Simulation summary

Task: estimate the HSE06 ΔSCF on r2SCAN+rVV10 geometries result for a surface Zn atom (bonded to O and 2 F, and to O of the adsorbate; 0.3 Å below the adsorbate-free surface's top heavy atom) beside intact adsorbed acetylacetone (enol) on fluorinated wurtzite ZnO(10-10), with 11.9 F per nm² (coverage 0.75 per nm²) (remark: its lab check passed, but had no case like this; the surface is metastable, as it has a lower form; its calibration, in a metal, may not carry over; at best metastable, as a reacted form is lower; a bond of the surface opens).
Answer: Zn 2p3/2 core-level binding energy (CLBE, from the surface's pre-adsorption vacuum level, aligned to one measured peak) 1028.74 eV